clean (001) face of HfO2 in the monoclinic phase, surface Hf atom (bonded to 4 O, and to 2 C of the adsorbate; 0.8 Å below the adsorbate-free surface's top heavy atom) beside intact adsorbed RuCp2, coverage 0.95 per nm² | r2SCAN on r2SCAN+rVV10 geometries (remark: the surface is metastable, as it has a lower form; a bond of the surface opens) | Bader charge of Hf (ground state) 2.51 e